SiO₂ (silica), primary knock-on silicon atom, α-quartz structure, bonded to 4 O, 180-atom cell at 0 K, kicked about 3° off the line of one of its bonds, towards that neighbour, 3° from pointing at a bonded neighbour, 109° from the c axis, on a line that passes 0.1 Å from the O atom 1.6 Å ahead, one trajectory after a recoil of 29.7 eV
functional: PBEsol on r2SCAN geometries
remark: not checked against measurements
trajectory maximum of E_pot − E_pot(perfect crystal): 19.51 eV

the reaction (CH3)2NNH2* → CH3N(CH2)NH2* + H* on Cu(111)
functional: r2SCAN+rVV10//rev-vdW-DF2
remark: the same calculation in rev-vdW-DF2 missed its lab check
intrinsic activation energy of the surface step, from the adsorbed reactant: 1.21 eV
E_TS relative to the gas-phase reactant: 0.02 eV

amorphous In-Ga-Zn oxide (In:Ga:Zn = 5:1:3), Ga atom (bonded to 4 O; 3.30 Å from the defect) at interstitial H (charge -1; as a hydroxyl; nearest metals Zn at 2.4 Å, In at 2.5 Å, In at 2.6 Å, In at 2.9 Å and In at 3.1 Å)
functional: HSE06 on r2SCAN geometries
remark: such values missed their lab check; a learned potential made the glass; it may ionize in a larger cell; metals trap two of the electrons, and in HSE06 such forms are almost never as stable as charge +1; includes a lasting rearrangement of the glass; the sign means little, as η is near 1
C_Q (e²qQ/h) of ⁷¹Ga: 16.0 MHz

O₂* → 2 O* on the Si-terminated (112) surface of tetragonal MoSi₂ with 12.1 preadsorbed O atoms per nm², 1.24 nm² cell
functional: r2SCAN+rVV10//rev-vdW-DF2
remark: not checked against measurements; the surface itself rearranges; it may split as it lands; the layer rearranges into a higher form than its reference, and a lower one may exist; the layer has a lower arrangement that the search missed; may include a further rebuilding of the surface
reaction energy with each species adsorbed separately: -3.91 eV

perovskite (SrTiO₃)_4 containing 1 substitutional Zr at Ti positions, (111) film at +2% biaxial strain, space group P1, pseudocubic axes a ≤ b ≤ c, single domain at 0 K and fixed strain
functional: PBEsol
remark: the same calculation in r2SCAN+rVV10 missed its lab check; a very soft mode makes the permittivity uncertain normal to the film; for one orientation of the dopants; the cell is polar, so this may be a frozen ferroelectric's response; omits the quantum motion that keeps real SrTiO3 non-polar
avg. static dielectric constant κ: 75.0
static k value in the film thickness direction: 81.8
static dielectric constant along a: 98.2
b-axis static k value: 78.5
c-axis static dielectric constant: 48.2

Ru(0001)-(2×2) with 0.25 ML of O in hcp sites, C atom (bonded to 3 H and C; one of 2 alike) of intact adsorbed iPrOH, coverage 0.99 per nm²
functional: RPBE ΔSCF on r2SCAN+rVV10 geometries
remark: the hole is probably overscreened in this small cell
C 1s BE (vs. E_F, one-point calibration to experiment): 285.25 eV

CsCl-type OsAl(110) under a thin melt-quenched TiN layer, layer of 43 atoms per nm², mean of 2 samples, 102 Å² surface cell
functional: r2SCAN
remark: not checked against measurements; a learned potential made the layer; the bare face reconstructs in this cell; so thin a layer can crystallize, which makes the result depend on the cell
share of surface-reflected electrons that conserve k∥: 0.65
interband reflection probability of electrons: 0.30

clean (110) surface of molybdenum, C atom (bonded to 2 H, C and Ru; one of 2 alike) of intact adsorbed tricarbonyl(2,3-dimethylbutadiene)ruthenium, coverage 0.89 per nm²
functional: r2SCAN+rVV10
remark: at best metastable, as a reacted form is lower
bond length d(C-H): 1.08 Å
interatomic distance between bonded C atoms: 1.42 Å
bond length d(C-Ru): 2.21 Å
height along the surface normal, measured from the adsorbate-free slab's topmost heavy atom: 3.8 Å

Cl substituting for Al at the Σ3 (111)[1-10] symmetric tilt grain boundary in CsCl-type NiAl, one solute atom per 0.57 nm²
functional: r2SCAN
remark: not checked against measurements
effect of solute on work of separation, per solute atom, Rice-Wang (positive = cohesion-enhancing, negative = embrittling), ground-state solute site on either fracture surface: -4.42 eV
Δ(2γ_int), solute at its most stable site on either fracture surface: -1.25 J/m²
fracture-surface segregation energy, lowest over the sites of both surfaces, relative to substitutional solute in bulk NiAl (negative = attractive): -5.43 eV

CoCl₂(10-14), reaction Co* + 2 Cl* + 2 CO(g) → Co vacancy + CoCl2(CO)2(g) at a top Co atom (originally bonded to 5 Cl), 1.49 nm² cell
functional: HSE06-D3(BJ)//r2SCAN+rVV10
remark: not checked against measurements; another spin state is close in energy
overall reaction energy per removed atom: 1.84 eV

Co [P63/mmc]
functional: RPBE on rescaled PBEsol geometries
remark: not checked against measurements
bulk ballistic G/A along [10-10] (T = 300 K): 1.04 ×10¹⁵ S/m²

beta-Si3N4 [P63/m], Y on Si's site, net spin 1 μB at charge 0 and 0 μB at charge -1
functional: HISS + one-dimensional multiphonon theory with HSE06 coupling
remark: from an extrapolated curve; near or past the s-wave limit, so it only shows fast capture; such values missed their lab check badly, and real capture can be far faster
hole capture cross section by direct multiphonon emission at 300 K for the defect in charge state -1: 8e-14 cm²